- PF3 on Ni/Si-terminated NiSi(111): rev-vdW-DF2 (remark: this method missed its lab check) Ead (negative = bound) -0.84 eV, formation energy relative to HF(g), PH3(g) and H2(g) -2.24 eV
- O2 adsorbed on Ru(0001) precovered with 1.3 chd per nm², 1.59 nm² cell, chd: 1,3-cyclohexadiene: r²SCAN+rVV10//rev-vdW-DF2 (remark: the same calculation in rev-vdW-DF2 missed its lab check on clean surfaces; an adsorbed state may be short-lived; the search may have missed a lower arrangement of the layer) Ead (negative = bound) -2.32 eV